Calculated properties

formula, symmetry, theory, remark, excess enthalpy over a mechanical mixture of P2/m HfSn3O8 and P2/m HfGe3O8 [meV atom⁻¹]
HfSnGe2O8, P2/m, LDA, doubtful: it includes the strain energy of another functional's geometry, 26.77